DFT results

An O atom (bonded to 1 Ga and 2 Zn at 1.82 to 1.91 Å) (the lower in coupling of 2 such) in amorphous ternary oxide containing gallium and zinc in a mole ratio of 1 to 1 (defect-free, melt-quenched sample 7) was studied in LAK on r²SCAN geometries (remark: such values missed their lab check; a learned potential made the glass; the sign means little, as η is near 1), where its quadrupole coupling C_Q of ¹⁷O equals -4.88 MHz.
Within LAK on r²SCAN geometries, an O atom (bonded to 2 Ga and 2 Zn; to 1 Ga and 2 Zn without the defect; 3.28 Å from the defect) at interstitial H (charge +1; as a hydroxyl; nearest metals Ga at 2.4 Å, Ga at 2.4 Å, Ga at 2.6 Å, Zn at 2.7 Å and Zn at 3.1 Å) in amorphous ternary oxide containing gallium and zinc in a mole ratio of 5 to 1 (remark: such values missed their lab check; a learned potential made the glass) is found to have a quadrupole coupling C_Q of ¹⁷O of 2.19 MHz.
An O atom (bonded to 1 In, 1 Ga and 1 Zn at 1.91 to 2.13 Å) in amorphous In-Ga-Zn-O (In:Ga:Zn = 2:3:1) (defect-free, melt-quenched sample 3) was studied in r²SCAN with semicore states (remark: such values missed their lab check; a learned potential made the glass), where its quadrupole coupling C_Q of ¹⁷O equals 4.19 MHz.
Within LAK on r²SCAN geometries, an O atom (bonded to 1 In and 2 Ga at 1.84 to 2.26 Å) in amorphous In-Ga oxide (In:Ga = 1:5) (defect-free, quenched sample 3) (remark: such values missed their lab check; a learned potential made the glass) is found to have a quadrupole coupling C_Q of ¹⁷O of 5.74 MHz.